When Si3GeO8 (space group Cc) is calculated with rigid-ion Morse (force field), the mixing enthalpy with respect to C2/c SiO2 and C2/c GeO2 is 7.569 meV per atom.
When SiGe7O16 (space group P1) is calculated with hybrid DFT (HSE06) (remark: doubtful: it includes the strain energy of another functional's geometry), the mixing enthalpy with respect to C2/c SiO2 and C2/c GeO2 is 2.781 meV per atom.